a free-standing (100) film of 6 cation layers cut from antipolar orthorhombic (Pbca) Hf0.5Zr0.5O2, indexed on a 10.0 × 5.2 × 5.1 Å cell, Hf and Zr in alternate planes, with 2 H2O taken up on each face per 27 Å² cell
functional: PBEsol on r²SCAN+rVV10 geometries
remark: not checked against measurements
energy relative to the bulk monoclinic (P21/c) phase and free H2O at 0 K: -1.1 meV per cation
energy of the crystal that it was cut from relative to the bulk monoclinic (P21/c) phase: 40.9 meV per cation

gaseous IrO2H2⁻, triplet, anion of: dihydridodioxoiridium
functional: ωB97X-D3(BJ)
remark: a ground state's spin is unsure
zero-point energy: 0.535 eV
lowest harmonic wavenumber: 185 cm-1
highest harmonic wavenumber: 2262 cm-1

the reaction AlI* → Al* + I* on Mo(111)
functional: rev-vdW-DF2
remark: the saddle is mainly another motion than the bond's breaking
Al-I distance in the transition state (breaking bond): 2.83 Å
magnitude of the transition state's imaginary frequency (rigid slab): 25 cm-1
net Bader charge on the adsorbate in the transition state: 0.08 e
zero-point correction to the forward barrier: 0.00 eV

Hf(OH)3-NHHf(OH)3 + H3O⁺ acid hydrolysis reaction (aq, Hf–N cleavage, cluster model of oxidized Hf nitride surface), extra explicit H2O: 3, etchant: 1 mol/L, reaction type: hydrolysis
functional: LC-ωPBE-D3(BJ)/SMD//B3LYP-D4
remark: this method missed its lab check; no saddle was found, so a constrained structure stands in for it; includes the metal's uptake of water; the metal may hold too few waters; forms with a further bridge, which can be much lower, were left out
Gibbs energy of the transition state relative to the separated reactants (Hf-N breaks, 25 °C): -119.4 kJ/mol

an O vacancy near the interface of amorphous HfO2 on amorphous In2O3, 1.0 Å into the amorphous HfO2 from interface 1, total charge 0, reaction: the O vacancy + H2 → 2 H on its cations
functional: r2SCAN
remark: one path at one site in one model; an end point may not be fully relaxed; may include a change elsewhere in the stack; more than one step, with one saddle converged; the path dips below its end; only H's modes are counted; not checked against measurements
zero-point correction to the forward barrier (with hydrogen): -0.085 eV
zero-point correction to the forward barrier (with deuterium): -0.060 eV
zero-point correction to the reverse barrier (with hydrogen): -0.019 eV
zero-point correction to the reverse barrier (with deuterium): -0.014 eV
zero-point correction to the reaction energy (with hydrogen): -0.066 eV
zero-point correction to the reaction energy (with deuterium): -0.047 eV

one added water molecule (whole or as two hydroxyls) in amorphous InGaZnO4 (cooled at 270 K/ps), at a site beside a void where it rests at charge 0 as two hydroxyls, with O bonded to Ga at 1.88 Å, In at 2.14 Å, and O bonded to Ga at 1.90 Å, In at 2.24 Å
functional: r2SCAN
remark: a learned potential made the glass; not checked against measurements, and a related check on crystals missed; one site in one model; includes a lasting rearrangement of the glass
energy as two hydroxyls less that as the whole molecule: -0.41 eV

amorphous SiO2 surface with an OH density of 4.1 nm⁻², reaction O-H* + SiH3(NSi2H6) → O-SiH2(NSi2H6)* + H2 (first ligand exchange), 1.45 nm² slab cell
functional: transition-state theory on HSE06-D3(BJ)//r²SCAN+rVV10
remark: r2SCAN+rVV10 missed its lab check on barriers; one patch of a glass that a learned potential made
log10 of the rate of crossing the barrier in s⁻¹ (from the gas at 1 Torr, per free site, 100 °C): -9.0
log10 of the rate of crossing the barrier in s⁻¹ (from the gas at 1 Torr, per free site, 200 °C): -7.2
log10 of the rate of crossing the barrier in s⁻¹ (from the gas at 1 Torr, per free site, 300 °C): -6.1
log10 of the rate of crossing the barrier in s⁻¹ (from the gas at 1 Torr, per free site, 400 °C): -5.3
log10 of the rate constant of crossing the barrier in s⁻¹ (from the adsorbed state, 100 °C): -8.1
log10 of the rate constant of crossing the barrier in s⁻¹ (from the adsorbed state, 200 °C): -4.0

normal Ge-Ge bond near the interface between Ge(001) and GeO2, 1.1 Å into the Ge from interface 1, at a site bonded to 3 Ge + 1 O
functional: HISS
remark: one site in one model; shallow levels aren't counted
stable charge across the gap of Ge: 0.00 e

gas-phase dissociation BH2(NMe2) → BH2 + NMe2
functional: ωB97M-V//ωB97X-D3(BJ)
remark: not checked against measurements
bond dissociation energy at 0 K: 5.69 eV

second transition state (TS2) on the pathway in which H2F3⁻ attacks Si(OSiH3)2(OH)-OSiH3 (a cluster representing SiO2) in water and breaks its Si–O bond, 3 further explicit waters, etchant at 1 mol/L, associative path; at this point: H transfer
functional: B3LYP-D4/C-PCM
Si-O distance (bond to the leaving group): 1.864 Å
magnitude of the imaginary frequency: 454 cm-1

gaseous Co(tmeda), name: (tetramethylethylenediamine)cobalt
functional: binary-encounter-Bethe (BEB) theory on Hartree-Fock orbitals with an ωB97M-V threshold
remark: not checked against measurements; its ionization threshold is unsure; Hartree-Fock's electronic state may differ from DFT's; a ground state's spin is unsure
total electron-impact ionization cross section at 8 eV: 2.80 Å²
total electron-impact ionization cross section at 10 eV: 3.88 Å²
total electron-impact ionization cross section at 12 eV: 4.89 Å²
total electron-impact ionization cross section at 15 eV: 6.52 Å²
total electron-impact ionization cross section at 20 eV: 10.7 Å²
total electron-impact ionization cross section at 30 eV: 17.4 Å²

RuSn2 (space group I4/mcm), r2SCAN-relaxed structure
functional: HSE06 + Boltzmann transport with a constant mean free path
remark: the same calculation in r2SCAN missed its lab check; a component's sign depends on the scattering that is assumed
ordinary weak-field Hall coefficient at 295 K (negative if electron-like) (field along a): 1.55 ×10⁻¹⁰ m³/C
ordinary weak-field Hall coefficient at 295 K (negative if electron-like) (field along c): 1.65 ×10⁻¹⁰ m³/C
ordinary weak-field Hall coefficient at 295 K (negative if electron-like) (averaged over directions): 1.58 ×10⁻¹⁰ m³/C

gas-phase dissociative ionization e⁻ + Me2SO2 → CH3SO2⁺ + CH3 + 2 e⁻, parent molecule: dimethyl sulfone
functional: ωB97M-V//ωB97X-D3(BJ)
remark: not checked against measurements
thermochemical threshold energy at 0 K: 11.75 eV

rhodium silicide (RhSi) (space group P213), Si_Rh center
functional: RPBE + dilute-defect thermodynamics with r²SCAN vibrations
remark: not checked against measurements
log10 of the equilibrium concentration per lattice site at 400 °C (stoichiometric crystal): -21.7
log10 of the equilibrium concentration per lattice site at 400 °C (0.2 at.% excess Rh): -30.9
log10 of the equilibrium concentration per lattice site at 400 °C (0.2 at.% excess Si): -12.6

gas-phase dissociative electron attachment e⁻ + AlBr3(SMe2) → AlBr2(SMe2)⁻ + Br
functional: r²SCAN-D4//ωB97X-D3(BJ)
remark: not checked against measurements
thermochemical threshold energy at 0 K: 2.88 eV

amorphous Si3N4 with surface densities of 4.3 NH2 and 4.3 NH per nm², reaction N-H* + Ru(acac)3 → N-Ru(acac)2* + Hacac (Ru(acac)3 = tris(acetylacetonato)ruthenium), A = 2.33 nm², P = 10 Pa
functional: transition-state theory on optB88-vdW//r²SCAN+rVV10
remark: r2SCAN+rVV10 missed its lab check on sticking probabilities; its edge-sharing tetrahedra may be unusually reactive; one patch of a glass that a learned potential made; the slab has a lower form
log10 of the net rate per site in s⁻¹, ignoring competing reactions (150 °C): -6.4
log10 of the net rate per site in s⁻¹, ignoring competing reactions (250 °C): -5.9
log10 of the net rate per site in s⁻¹, ignoring competing reactions (350 °C): -5.6
log10 of the net rate per site in s⁻¹, ignoring competing reactions (450 °C): -5.3